DFT results

* SiH$_{3}$N(CH$_{3}$)$_{2}$* → SiH$_{2}$N(CH$_{3}$)$_{2}$* + H* on CoSi$_{2}$(111), Si-terminated, 3.6 CO nm⁻² precoverage, supercell area of 1.12 nm²: harmonic transition-state theory on optB88-vdW//rev-vdW-DF2 (remark: the same calculation in rev-vdW-DF2 missed its lab check on clean surfaces' barriers; may be too fast, as any rise to the separated fragments isn't counted) log10 of the forward rate constant in s⁻¹ (200 °C) 4.9, log10 of the forward rate constant in s⁻¹ (300 °C) 6.1, log10 of the forward rate constant in s⁻¹ (400 °C) 7.0
* amorphous indium zinc oxide with an atomic In:Zn ratio of 1:1, Zn atom (with a share of the trapped electrons; neighbours O at 1.95, 1.98 and 2.06 Å; nearest metal In at 2.75 Å; 2.77 Å from the defect) at interstitial H (charge -1; as a hydroxyl; nearest metals Zn at 2.4 Å, Zn at 2.5 Å, Zn at 2.8 Å, Zn at 2.8 Å and Zn at 2.8 Å): LAK on r²SCAN geometries (remark: such values missed their lab check; a learned potential made the glass; it may ionize in a larger cell; metals trap two of the electrons, and in HSE06 such forms are almost never as stable as charge +1) quadrupole coupling C_Q of ⁶⁷Zn 29.4 MHz, field-gradient asymmetry η 0.14
* SnS$_{2}$-supported ZrSSe layer (S-Zr-Se bottom to top) in AbC BcA registry, stacking notation starts at the bottom, capitals mark anions, common in-plane lattice imposed on the layers: optB86b-vdW (remark: not checked against measurements) valence band maximum relative to the vacuum above -5.916 eV, conduction band minimum relative to the vacuum above -5.507 eV
* layered perovskite Sr$_{4}$Ti$_{3}$O$_{10}$ (Ruddlesden-Popper type) with Pb occupying 4 of the Sr sites in every 2 formula units, most stable configuration found, fully relaxed (zero stress), space group P1, RP cell axes ordered a ≤ b, single domain, clamped, 0 K: DFT (PBEsol) (remark: the same calculation in r2SCAN+rVV10 missed its lab check; the cell is polar, so this may be a frozen ferroelectric's response) permittivity between fields of ±1 MV/cm (along a) 123, polarization induced by 1 MV/cm (along a, in the stiffer sense) 10.68 μC/cm², energy density stored at 1 MV/cm (along a, in the stiffer sense) 4.80 J/cm³, polarization induced by 1 MV/cm (along a, in the softer sense) 10.90 μC/cm², energy density stored at 1 MV/cm (along a, in the softer sense) 4.88 J/cm³
* hexagonal lanthanum oxide, Zr$_{\mathrm{La}}$-N$_{\mathrm{O}}$ complex, charge +1, spin 1/2, on the O site with 6 La at a mean 2.73 Å, about C1 symmetry, nucleus: La with 6 O at 2.35 to 2.72 Å and 1 N at 2.76 Å, 2.76 Å from the atom with the most spin: r²SCAN on HSE06 geometries (remark: this charge is never the stable one; the isotropic part lacks core polarization) isotropic ¹³⁹La hyperfine coupling a -12.6 MHz, axial ¹³⁹La hyperfine coupling b (A∥ = a + 2b) 2.00 MHz
* β-Si$_{3}$N$_{4}$(0001) with surface densities of 6.0 nm⁻² for NH$_{2}$ and 6.0 nm⁻² for NH, band of the N-H stretch of hydrogen-bonded NH2 bonded to Hf and Si (the lower in wavenumber of 2 such; one mode per cell) at the reacting site after the step N-HfCl(NH2)2* + NH3 → N-Hf(NH2)3* + HCl (earlier: HfCl4 binds at N-H and loses Cl as HCl, then NH3 replaces the grafted group's Cl with NH2, releasing HCl (twice)), 1.5 nm² surface cell: r²SCAN+rVV10 (remark: such values missed their lab check in r2SCAN+rVV10; the product may have lower forms) harmonic wavenumber 3259 cm-1, harmonic wavenumber with D in place of H 2368 cm-1
* bilayer of H-WSTe (Te-W-S from the bottom) on H-WSTe (S-W-Te from the bottom) midway between AbA BcB and AbA CaC stacking, site order: bottom to top, uppercase = anion: rev-vdW-DF2 in Quantum ESPRESSO on VASP's geometries (remark: not checked against measurements; sensitive to the choice of valence shells) energy relative to AbA BcB stacking 12.42 meV per unit cell
* niobium trialuminide (I4/mmm), vacancy-mediated migration of Na, replacing aluminum, with an aluminum-site vacancy as its partner: PBEsol on r²SCAN geometries (remark: the same calculation in r2SCAN missed its lab check; an upper bound) activation energy of diffusion at a fixed vacancy concentration 1.30 eV
* amorphous SiOCN (hydrogen content 11 at.%, cell composition Si$_{40}$O$_{40}$N$_{18}$C$_{10}$H$_{14}$), reaction Si-O + HCl → Si-Cl + H-O of one molecule with one Si-O bond, at one 1.66 Å bond picked as typical, with the attacked Si bonded to 2 O, 1 N and 1 C, and the leaving O to 2 Si at an angle of 120° to the bond, with the molecule beside it, before it reacts: r²SCAN+rVV10 (remark: the glass is a bond-switching model) distance from the attacked Si to the leaving O 1.68 Å, distance from the attacked Si to the molecule's Cl 3.84 Å, distance from the molecule's Cl to the transferred H 1.31 Å, distance from the leaving O to the transferred H 1.73 Å
* niobium nitride (Fm$\bar{3}$m), constant hydrostatic P = 8 GPa, tension ∥ [111], other σ$_{ij}$ relaxed, σ and ε referenced to the state under P alone: DFT (r2SCAN) (remark: in r2SCAN the structure is unstable, or nearly so, even before it's strained) distance between the Nb-N neighbours that the load stretches most (at 52.5% tensile strain) 2.512 Å, distance between the Nb-N neighbours that the load stretches most (at 55% tensile strain) 2.535 Å, distance between the Nb-N neighbours that the load stretches most (at 57.5% tensile strain) 2.558 Å, distance between the Nb-N neighbours that the load stretches most (at 60% tensile strain) 2.581 Å
* amorphous multicomponent oxide with In, Ga and Zn cations in a mole ratio of 5:1:6, O atom (bonded to 3 In and 1 Zn; 3.18 Å from the defect) at an O vacancy holding one H (charge +1; as H on metal; the missing O was bonded to 3 In; nearest metals In at 2.1 Å, In at 2.3 Å, In at 2.5 Å, Zn at 3.4 Å and In at 3.5 Å): HSE06 on r²SCAN geometries (remark: such values missed their lab check; a learned potential made the glass) quadrupole coupling C_Q of ¹⁷O 3.43 MHz
* Ta$_{5}$N$_{6}$ (P6$_{3}$/mcm), point defect Ca$_{\mathrm{Ta}}$, lowest-energy inequivalent site: DFT (r2SCAN) (remark: not checked against measurements; the ideal crystal is unstable in this method) solution energy (against bulk Ca and bulk Ta) -0.84 eV